According to LDA, InH$_2$F (P4/mmm) (+1.5% uniaxial deformation along [001]) has a theoretical energy band gap of 0.00 eV.

At the SCAN level, RuIrGe (P63/mmc) shows a theoretical energy band gap of 0.00 eV.

According to HSEsol, Al2Ga4P3As3 (P1) (-3% uniaxial strain along [010]) has a theoretical energy band gap of 1.63 eV.

According to HSE06, YScInN$_3$ (P3m1) has a theoretical energy band gap of 2.24 eV.

According to PBEsol, ScAg$_2$Mg (Fm$\bar{3}$m) has a theoretical energy band gap of 0.00 eV.

At the PBEsol level, TlGaTi$_2$S$_6$ (Pmm2) shows a theoretical energy band gap of 0.57 eV.

At the B3LYP level, Y$_2$Sc$_3$GaN$_6$ (P3m1) shows a theoretical energy band gap of 1.70 eV.

According to GW (G0W0 from PBE), cubic LaAlO$_3$ (Pm$\bar{3}$m) (-1.6% uniaxial deformation along [111]) has a theoretical energy band gap of 4.74 eV. Experiment gives unstrained LaAlO3 (perovskite, R-3c) a band gap of 5.6 eV.